crystal & symmetry & case & method & remark & result \\
\hline
Al1 In1 S4 Zn1 & #160 & neutral Al on the Zn site (Al$_{\mathrm{Zn}}$), 28 atoms per supercell & DFT-PBE & - & average outward relaxation of the first-neighbor shell around the defect -0.076 angstrom; maximum change in position of a host atom 0.274 angstrom \\
NiAgIn & P3m1 & (11-20) surface, 4.4 Å film & DFT (LDA) & doubtful: it includes the strain energy of another functional's geometry & surface energy γ 1.4 J m-2 \\
A15 Nb$_{3}$Ir & - & substitutional Au impurity at the Ir site (Au$_{\mathrm{Ir}}$), 1 in every 8 substituted & DFT-PBEsol & - & ΔE$_{sub}$ 1.2 eV \\
L10 PtPd & #123 & (110)-oriented surface, film thickness 13.6 Å & DFT-PBEsol & - & WF 5.5 eV \\
FeOCl & Pmmn & sheet, 1 layer & DFT (LDA) & not the ground state & WF 6.2 eV \\
Ge1 S3 Sb1 Sc1 Se2 Sn1 & #156 & - & DFT (LDA) & doubtful: it includes the strain energy of another functional's geometry & energy relative to the composition-weighted average of ScSnGeSbSe$_{5}$ and ScSnGeSbS$_{5}$ in their P3m1 forms -9.999 meV per atom \\
ZrSi2-type HfSi$_{2}$ & - & (100)-oriented surface, film thickness 3.7 Å & DFT-PBEsol & - & ⟨d$_{NN}$⟩ 2.465 angstrom; z$_{max}$ − z$_{min}$ of the slab's atomic positions 3.163 angstrom; minimum atomic pair distance r$_{min}$ 2.367 angstrom \\
Co1 Cu2 & #164 & - & MACE-MPA-0 (machine-learned potential) & without LO-TO splitting & highest-frequency Γ mode without LO–TO splitting 214 cm^-1 \\
Al1 Ga2 In1 P4 & #8 & (010)-oriented surface, film thickness 5.9 Å & DFT-PBE & - & surface energy γ 0.7 J m-2 \\
InTe & P63/mmc & sheet, 3 layers & PBE+D3(BJ) & - & electron affinity 4.2 eV \\
HfZrN2 & Pmmn & (001) surface, 5.5 Å film & DFT-r2SCAN & doubtful: it includes the strain energy of another functional's geometry & surface energy γ 2.1 J m-2 \\
half-Heusler ZrCoSb & #216 & substitutional S impurity at the Sb site (S$_{\mathrm{Sb}}$), 1 in every 8 substituted & MACE-MPA-0 (machine-learned potential) & - & ΔE$_{sub}$ 0.7 eV \\